PBE0-D3(BJ)//ωB97X-D3(BJ) run on pre-reaction complex of the gas-phase reaction HCl + SiH(NH₂)₃ → H₂ + SiCl(NH₂)₃, singlet; second reactant: a molecular model of a hydride on nitride; surface modeled: silicon nitride (remark: not checked against measurements) finished: enthalpy at 298 K with respect to the infinitely separated reactants = -39.4 kJ mol⁻¹
PW6B95-D3(BJ)//ωB97X-D3(BJ) run on post-reactive complex for WCl₅ + SiH(CH₃)₃ → WHCl₄ + SiCl(CH₃)₃ (ligand exchange, gas phase), doublet (remark: not checked against measurements; strong spin-orbit coupling is left out) finished: enthalpy at 298 K with respect to the infinitely separated reactants = -59.3 kJ mol⁻¹
r2SCAN-D4//ωB97X-D3(BJ) run on product complex of the gas-phase ligand exchange TiBr4 + Al(N(CH3)2)3 → Ti(N(CH3)2)Br3 + Al(N(CH3)2)2Br, singlet (remark: not checked against measurements) finished: enthalpy at 298 K with respect to the infinitely separated reactants = -162.4 kJ mol⁻¹
PW6B95-D3(BJ)//ωB97X-D3(BJ) run on precursor complex in the gas-phase ligand metathesis of In(CH₃)₃ with Zn(C₂H₅)₂ giving In(C₂H₅)(CH₃)₂ and Zn(C₂H₅)(CH₃), singlet (remark: not checked against measurements) finished: enthalpy at 298 K with respect to the infinitely separated reactants = -28.5 kJ mol⁻¹
PW6B95-D3(BJ)//ωB97X-D3(BJ) run on precursor complex in the gas-phase ligand metathesis of Rh(CH₂CHCH₂)₃ with AlCl₃ giving Rh(CH₂CHCH₂)₂Cl and Al(CH₂CHCH₂)Cl₂, singlet (remark: not checked against measurements) finished: enthalpy at 298 K with respect to the infinitely separated reactants = -77.4 kJ mol⁻¹
ωB97M-V//ωB97X-D3(BJ) run on the reactant complex of the gas-phase addition MoO2Br2 + H2O → MoO(OH)2Br2, singlet (remark: not checked against measurements) finished: enthalpy at 298 K with respect to the infinitely separated reactants = -36.1 kJ mol⁻¹
PBE0-D3(BJ)//ωB97X-D3(BJ) run on precursor complex in the gas-phase ligand metathesis of IrF₆ with AlH₃ giving IrHF₅ and AlH₂F, quartet (remark: not checked against measurements; a structure keeps a stray imaginary mode; strong spin-orbit coupling is left out) finished: enthalpy at 298 K with respect to the infinitely separated reactants = -208.2 kJ mol⁻¹
PBE0-D3(BJ)//ωB97X-D3(BJ) run on post-reactive complex for IrCl(CO)₃ + BH₃ → IrH(CO)₃ + BH₂Cl (ligand exchange, gas phase), singlet (remark: not checked against measurements) finished: enthalpy at 298 K with respect to the infinitely separated reactants = -113.8 kJ mol⁻¹
PBE0-D3(BJ)//ωB97X-D3(BJ) run on product complex of the gas-phase reaction HN(CH3)2 + Si(OH)3(Si(OH)3) → SiH(OH)3 + Si(OH)3(N(CH3)2), singlet; second reactant: a molecular model of an oxygen vacancy, which is an Si-Si bond; surface modeled: silica (remark: not checked against measurements) finished: enthalpy at 298 K with respect to the infinitely separated reactants = -132.3 kJ mol⁻¹
PW6B95-D3(BJ)//ωB97X-D3(BJ) run on intermediate complex in the ligand exchange MoO₂Br₂ + BH₃ → MoH(O)₂Br + BH₂Br in the gas phase, singlet, with both the old and the new bonds (remark: not checked against measurements) finished: enthalpy at 298 K with respect to the infinitely separated reactants = -55.3 kJ mol⁻¹
PBE0-D3(BJ)//ωB97X-D3(BJ) run on the product complex of the gas-phase ligand exchange Rh(acac)(cod) + BH3 → RhH(cod) + BH2OC(CH3)(CHC(CH3)(O)), singlet; acac: acetylacetonate, cod: 1,5-cyclooctadiene (remark: not checked against measurements) finished: enthalpy at 298 K with respect to the infinitely separated reactants = -126.1 kJ mol⁻¹
r2SCAN-D4//ωB97X-D3(BJ) run on reactant complex of the gas-phase ligand exchange Pt(MeCp)(CH3)3 + Al(CH3)2Cl → Pt(MeCp)(CH3)2Cl + Al(CH3)3, singlet (remark: not checked against measurements) finished: enthalpy at 298 K with respect to the infinitely separated reactants = -18.5 kJ mol⁻¹
PW6B95-D3(BJ)//ωB97X-D3(BJ) run on post-reactive complex for Ni(CH₂CHCH₂)₂ + Si₂H₆ → NiH(CH₂CHCH₂) + CH₂CHCH₂SiH₂SiH₃ (ligand exchange, gas phase), singlet (remark: not checked against measurements) finished: enthalpy at 298 K with respect to the infinitely separated reactants = -13.5 kJ mol⁻¹
r2SCAN-D4//ωB97X-D3(BJ) run on product complex of the gas-phase silylation Ru(MeCp)2 + SiH4 → Ru(MeCp)(SiH3) + MeCpH, singlet; MeCpH: 1-methylcyclopentadiene (remark: not checked against measurements) finished: enthalpy at 298 K with respect to the infinitely separated reactants = 33.7 kJ mol⁻¹
ωB97M-V//ωB97X-D3(BJ) run on product complex for the gas-phase silylation reaction SnCl₂ + Si₂H₆ → Sn(SiH₃)Cl + SiH₃Cl, singlet (remark: not checked against measurements) finished: enthalpy at 298 K with respect to the infinitely separated reactants = 7.2 kJ mol⁻¹
ωB97M-V//ωB97X-D3(BJ) run on post-reactive complex for HfF₄ + Si₂H₆ → HfHF₃ + SiH₃SiH₂F (ligand exchange, gas phase), singlet (remark: not checked against measurements) finished: enthalpy at 298 K with respect to the infinitely separated reactants = 50.7 kJ mol⁻¹
ωB97M-V//ωB97X-D3(BJ) run on intermediate complex in the ligand exchange IrCl(CO)₃ + AlH(CH₃)₂ → IrH(CO)₃ + Al(CH₃)₂Cl in the gas phase, singlet, with both the old and the new bonds, off the path (remark: not checked against measurements) finished: enthalpy at 298 K with respect to the infinitely separated reactants = -170.0 kJ mol⁻¹
r2SCAN-D4//ωB97X-D3(BJ) run on precursor complex in the gas-phase ligand metathesis of Zn(C₂H₅)₂ with AlI₃ giving Zn(C₂H₅)I and Al(C₂H₅)I₂, singlet (remark: not checked against measurements) finished: enthalpy at 298 K with respect to the infinitely separated reactants = -32.8 kJ mol⁻¹
ωB97M-V//ωB97X-D3(BJ) run on the reactant complex of the gas-phase ligand exchange Ti(N(CH3)2)4 + Al(CH3)3 → Ti(N(CH3)2)3(CH3) + Al(N(CH3)2)(CH3)2, singlet (remark: not checked against measurements) finished: enthalpy at 298 K with respect to the infinitely separated reactants = -101.0 kJ mol⁻¹
r2SCAN-D4//ωB97X-D3(BJ) run on product complex of the gas-phase ligand exchange Sn(N(CH3)2)4 + AlH3 → SnH(N(CH3)2)3 + AlH2(N(CH3)2), singlet (remark: not checked against measurements) finished: enthalpy at 298 K with respect to the infinitely separated reactants = -247.8 kJ mol⁻¹
r2SCAN-D4//ωB97X-D3(BJ) run on intermediate complex in the ligand exchange NbBr₅ + BH₃ → NbHBr₄ + BH₂Br in the gas phase, singlet, with both the old and the new bonds (remark: not checked against measurements) finished: enthalpy at 298 K with respect to the infinitely separated reactants = -79.1 kJ mol⁻¹
r2SCAN-D4//ωB97X-D3(BJ) run on the reactant complex of the gas-phase reaction HfI4 + SiH3OSiOSiH3 → Hf(SiI(OSiH3)2)I3, singlet; second reactant: a molecular model of a twofold Si, which is a silylene; surface modeled: silica (remark: not checked against measurements) finished: enthalpy at 298 K with respect to the infinitely separated reactants = -74.1 kJ mol⁻¹
ωB97M-V//ωB97X-D3(BJ) run on post-reactive complex for Ga(CH₃)₃ + BCl₃ → Ga(CH₃)₂Cl + BCl₂CH₃ (ligand exchange, gas phase), singlet (remark: not checked against measurements) finished: enthalpy at 298 K with respect to the infinitely separated reactants = -129.3 kJ mol⁻¹
PBE0-D3(BJ)//ωB97X-D3(BJ) run on pre-reaction complex of the gas-phase reaction MoOF₄ + Si(OH)(OSiH₃)₃ → MoO(OH)F₃ + SiF(OSiH₃)₃, singlet; second reactant: a molecular model of a lone silanol; surface modeled: silica (remark: not checked against measurements) finished: enthalpy at 298 K with respect to the infinitely separated reactants = -69.5 kJ mol⁻¹
r2SCAN-D4//ωB97X-D3(BJ) run on an intermediate of the gas-phase reaction Hf(N(CH3)2)4 + cyclo[NHSiH2NHSiH2] → Hf(NHSiH2NHSiH2N(CH3)2)(N(CH3)2)3, singlet, with both the old and the new bonds; second reactant: a molecular model of a silazane ring of two Si; surface modeled: silicon nitride (remark: not checked against measurements; a structure keeps a stray imaginary mode) finished: enthalpy at 298 K with respect to the infinitely separated reactants = -72.4 kJ mol⁻¹
r2SCAN-D4//ωB97X-D3(BJ) run on prereaction complex for gas-phase formation of MoO₂(HCOO)Cl and HCl from MoO₂Cl₂ and HCOOH by protonolysis, singlet (remark: not checked against measurements) finished: enthalpy at 298 K with respect to the infinitely separated reactants = -43.9 kJ mol⁻¹
PBE0-D3(BJ)//ωB97X-D3(BJ) run on product complex for the gas-phase protonolysis reaction GaF₃ + HCl → GaClF₂ + HF, singlet (remark: not checked against measurements) finished: enthalpy at 298 K with respect to the infinitely separated reactants = -85.1 kJ mol⁻¹
PBE0-D3(BJ)//ωB97X-D3(BJ) (ωB97X-V for some structures) run on reactant complex of the gas-phase oxidative addition MoCp(CO)(NO) + Si2H6 → Mo(SiH3)2Cp(CO)(NO), singlet (remark: not checked against measurements) finished: enthalpy at 298 K with respect to the infinitely separated reactants = -167.1 kJ mol⁻¹
ωB97M-V//ωB97X-D3(BJ) run on reactant-side complex (gas-phase ligand exchange, TaBr₅ + SiH₃N(CH₃)₂ → Ta(N(CH₃)₂)Br₄ + SiH₃Br), singlet (remark: not checked against measurements) finished: enthalpy at 298 K with respect to the infinitely separated reactants = -77.4 kJ mol⁻¹
PW6B95-D3(BJ)//ωB97X-D3(BJ) run on the reactant complex of the gas-phase ligand exchange SiCl(CH3)3 + AlCl3 → SiCl2(CH3)2 + Al(CH3)Cl2, singlet (remark: not checked against measurements) finished: enthalpy at 298 K with respect to the infinitely separated reactants = -71.8 kJ mol⁻¹
PW6B95-D3(BJ)//ωB97X-D3(BJ) run on the reactant complex of the gas-phase oxidative addition Rh(acac)(CO) + SiH2Cl2 → RhH(SiHCl2)(acac)(CO), singlet; acac: acetylacetonate (remark: not checked against measurements) finished: enthalpy at 298 K with respect to the infinitely separated reactants = -83.9 kJ mol⁻¹
PW6B95-D3(BJ)//ωB97X-D3(BJ) run on product complex of the gas-phase reaction Hf(CH3O)(MeCp)2(CH3) + Si(NH2)4 → Hf(CH3O)(MeCp)2(NH2) + Si(CH3)(NH2)3, singlet; second reactant: a molecular model of an amino group; surface modeled: silicon nitride (remark: not checked against measurements) finished: enthalpy at 298 K with respect to the infinitely separated reactants = -43.8 kJ mol⁻¹